First-principles data

Crystal; Space group; Case; Method; Remark; Result
clean β-Si₃N₄(0001) surface; -; Si atom (bonded to H and 3 N, and to N of the surface) of intact adsorbed SiH(NMe2)3, surface coverage 0.67 nm⁻²; HSE06 ΔSCF on r2SCAN+rVV10 geometries; "not checked against measurements; the surface is metastable, as it has a lower form; at best metastable, as a reacted form is lower"; Si 2p3/2 core-level shift with respect to Si with H and 3 N neighbors in free SiH(NMe2)3 1.99 eV
Co; Fm-3m; solute Al on the (111) surface, unreconstructed, with the B step (close-packed, with a triangular microfacet), on the vicinal (332) surface with terraces 11.3 Å wide, one Al per 7.3 Å of step, relative to Al in place of a top-layer Co atom in the terrace's middle; r2SCAN+rVV10 on rescaled PBEsol geometries; not checked against measurements; "substitutional site energy at a step-edge Co position -0.17 eV; E_site (solute replacing top-layer Co at the step foot) 0.49 eV; E_site (solute adatom attached to the step, μ_Co = E_bulk per atom) 0.23 eV; energy of the terrace adatom site, with the extra Co atom at its bulk chemical potential 1.01 eV"
Al₂O₃ (amorphous, 7.2 surface OH per nm²); -; "surface O atom (bonded to H and 2 Al; donating an H bond to O; 2.5 Å below the adsorbate-free surface's top heavy atom) beside intact adsorbed octafluorocyclobutane, surface coverage 0.90 nm⁻²"; r2SCAN on r2SCAN+rVV10 geometries; "one small patch, and a learned potential made the glass; the surface is metastable, as it has a lower form; a bond of the surface opens"; "ground-state Bader charge of O -1.57 e; Bader charge on O in the core-hole state, including the charge of the hole -0.91 e"
AuAl2; Fm-3m; free-standing 0.47 nm diameter [110] nanowire, 4 atoms per repeat, as Al3Au, 300 K, current along the wire; r²SCAN; "not checked against measurements; partly reconstructed from the ideal cut"; "ballistic-limit conductance (chemical potential shift Δμ = -0.2 eV) 3.21 G₀; ballistic-limit conductance (chemical potential shift Δμ = -0.1 eV) 2.70 G₀; ballistic-limit conductance (chemical potential shift Δμ = +0.1 eV) 2.96 G₀; ballistic-limit conductance (chemical potential shift Δμ = +0.2 eV) 2.38 G₀"
isomerization of the cyclic adsorbate cyclo[CCCHCH(O)CH]* to ring-opened CHCCCHCHO* on Ir(100); -; -; RPBE//rev-vdW-DF2; -; activation energy (Ea) relative to the adsorbed reactant state 0.94 eV
cleavage of the Si–O bond in Si(OH)₃-OH by OH⁻ in aqueous solution; -; etchant 1 mol dm⁻³, 1 additional explicit solvent water, associative mechanism; LC-ωPBE-D3(BJ)/SMD//B3LYP-D4; "this method missed its lab check; with so few waters the separated reactants lie too high, so the etchant seems too reactive"; "Gibbs energy change ΔG for forming the prereaction complex from the separated reactants at 25 °C -23.3 kJ/mol; ΔG_TS1 referenced to the separate reactants (Si–O bond making and H transfer, T = 25 °C) 26.9 kJ/mol; free energy of the adduct intermediate relative to the isolated reactants at 25 °C -10.2 kJ/mol; ΔG(TS2, Si–O cleavage + H transfer) vs. separated reactants at 25 °C 26.7 kJ/mol; Gibbs free energy change from the separated reactants to the product complex at 25 °C -22.2 kJ/mol"
breaking of the V-O bond in a cluster model of V₂O₅, VO(OH)₂-OVO(OH)₂, on reaction with HF in the aqueous phase; -; extra explicit waters: 3, etchant: 1 M, path: new group binds to the metal first; ωB97M-V/SMD//B3LYP-D4; "this method missed its lab check; the change with temperature is unreliable; the metal has fewer neighbors than in many solids, so may react far more easily than its film; the metal may hold too few waters; ωB97M-V's barriers on metals are below measured ones; forms with a further bridge, which can be much lower, were left out"; "activation free energy at 80 °C (largest rise from the reactants or any earlier minimum) 55.2 kJ/mol; log10(k_Eyring/s⁻¹) per bond at 80 °C with 1 mol/L etchant 4.7"
4H-SiC; P6₃mc; complex of an aluminum substitutional on silicon and a chlorine substitutional on carbon, 4H polytype, charge +1, spin 1/2, on the hexagonal site of C and the hexagonal site of Si, about Cs symmetry, nucleus: C with 4 Si at 1.83 to 1.91 Å, 1.83 Å from the atom with the most spin; PBEsol on HSE06 geometries; -; "A_iso(¹³C) 25.0 MHz; ¹³C anisotropic hyperfine parameter b (A∥ = a + 2b) 1.24 MHz; net spin within the atom's Voronoi cell 0.026 electrons"
ordered Hf₀.₅Zr₀.₅O₂; Pc; sulfur substitutional on oxygen, polar orthorhombic phase, Hf and Zr in alternate (001) planes, charge +1, spin 1/2, on the O site with 2 Hf and 1 Zr at a mean 2.11 Å, about C1 symmetry, nucleus: S with 2 Hf at 2.37 to 2.47 Å, 1 Zr at 2.50 Å and 2 O at 2.60 to 2.65 Å, part of the defect and with the most spin; HSE; "this charge is never the stable one; the isotropic part lacks core polarization"; "³³S A-tensor eigenvalue with the smallest absolute value -42.4 MHz; ³³S principal hyperfine coupling constant of intermediate magnitude -43.2 MHz; largest-magnitude principal component of A(³³S) 166 MHz"
TS of the ligand exchange NbI₅(g) + SiH(CH₃)₃(g) → NbHI₄(g) + SiI(CH₃)₃(g); -; reaction path with spin multiplicity 1; ωB97X-D3(BJ); -; "Si···I separation in the nascent bond 2.76 angstrom; Mayer bond order of the forming Si-I bond 0.59"
amorphous phase of In-Ga-Zn-O with 5:1:6 cation stoichiometry; -; "Zn atom (bonded to 4 O; 3.77 Å from the defect) at an O vacancy (charge 0; the missing O was bonded to 2 In and 1 Ga; nearest metals In at 1.6 Å, Ga at 1.7 Å, In at 2.4 Å, Zn at 3.3 Å and In at 3.6 Å)"; HSE06 on r2SCAN geometries; "such values missed their lab check; a learned potential made the glass; it may ionize in a larger cell"; C_Q(⁶⁷Zn) -23.2 MHz
additional Cl atom in a-Mo₂C; -; in one cell, at the highest saddle of the easiest endless path, with nearby atoms Mo 2.25, Mo 2.30, Mo 2.32, Mo 2.38, C 2.56, Mo 2.72, Mo 2.86 Å away, without zero-point energy; r²SCAN; "not checked against measurements; the glass itself settled at a site, which makes this unsure; a most stable site has a host atom moved to another place, and a lower one may have been missed; for H in metallic glasses such barriers are mostly above the measured ones; a learned potential made the glass"; diffusion barrier 2.83 eV
α-cristobalite SiO₂(101) surface with 4.9 single silanol groups per nm²; -; "band of the O-H stretch of hydrogen-bonded OH bonded to Si (the lower in wavenumber of 2 such; one mode per cell) at the reacting site after the step O-Hf(C5H5)(NMe2)2* → O-HfH(C5H5)(NMe2)* + MeN=CH2 (earlier: HfCp(NMe2)3 binds at O-H and loses NMe2 as HNMe2), 1.6 nm² supercell"; rev-vdW-DF2; "not checked against measurements; the product may have lower forms"; surface-normal component of the infrared intensity per cell 37 km/mol
cubic molybdenum silicide Mo₃Si; Pm3̄n; gallium substitutional on silicon; optB86b-vdW on r2SCAN geometries; not checked against measurements; solution energy of Ga relative to bulk Ga and bulk Si 0.53 eV
gaseous c-C3F6O; -; name: hexafluoropropylene oxide; binary-encounter-Bethe (BEB) theory on G0W0 levels//ωB97X-D3(BJ); this method missed its lab check; maximum total electron-impact ionization cross section 12.3 Å²
near-interface O vacancy in HfO₂/GaN(0001); -; 1.5 Å into amorphous HfO₂ from interface 2 (N face, (0001̄), of GaN), site bonded to 3 Hf; HSE; one site in one model; "total spin magnetization in charge state +1 1 μB; shortest Hf···Hf separation across the vacancy, charge state +1 3.08 angstrom; max. Hirshfeld spin per atom (Hf, q = +1) 0.26 μB"